DFT results

- tetragonal ZnSe in P4_2/mnm, +1.5% biaxial strain parallel to (100), zero out-of-plane strain: LDA computed electronic band gap 0.95 eV; vs measured: unstrained ZnSe (cubic, F-43m): band gap 2.8 eV
- triclinic C22H2F10O2Se3 in P-1: HSE06+D3(BJ) (remark: doubtful: the cell isn't fully relaxed) computed direct band gap 2.491 eV, arithmetic mean of the Voigt and Reuss shear moduli 2.44 GPa, Young's modulus (Voigt–Reuss–Hill average) 6.65 GPa, ν_VRH 0.366, orientationally averaged effective hole mass (harmonic average) 7.490 m_e
- La4Ga3 in R-3: HSE06 density of states within about 0.4 eV of the Fermi energy 0.789 states/eV per atom
- Ti5In3 in Cmmm: PBEsol formation enthalpy -0.16 eV atom⁻¹
- tetragonal Ni5FeCo4 in P4/mmm, fixed Mn5FeCo4 cell: rev-vdW-DF2+SOC magnetic moment per atom 1.25 μB/atom
- hexagonal InTa3Bi5 in P6/mmm: M06-SX (remark: doubtful) density of states within about 0.2 eV of the Fermi energy 0.380 states/eV per atom
- rhombohedral AgMnS2 in R3m, fixed AgMnSe2 cell: OFR2 density of states within about 0.2 eV of the Fermi energy 0.433 states/eV per atom, average electron speed at the Fermi level 2.762 10⁵ m/s, near-E_F spin polarization 100 %, maximum spin magnetic moment on a single atom 3.872 μB
- cubic Mn2GaS4 in Fd-3m: MACE-MPA-0 (machine-learned potential) (remark: not the ground state) volume per atom 19.3 Å³/atom
- Ti4Mn in I4/m: HSE06 C33 306.1 GPa, C44 60.02 GPa, ν_VRH 0.311, longitudinal sound velocity v_l (polycrystalline) 6.475 km/s, v_t (polycrystal) 3.393 km/s, θ_D^el 452.3 K
- monoclinic Mg2Ge3ZnO6 in Pm, fixed Mg2Sn3ZnO6 cell: rev-vdW-DF2 computed electronic band gap 1.20 eV
- hexagonal Ti4MoCN2 in P-6m2: r2SCAN volume per atom 11.6 Å³/atom
- cubic Ba2SrRuO6 in Fm-3m: r2SCAN density of states within about 0.2 eV of the Fermi energy 0.507 states/eV per atom, near-E_F spin polarization 100 %, C11 215.3 GPa, C12 63.50 GPa, C44 17.96 GPa, maximum spin magnetic moment on a single atom 1.417 μB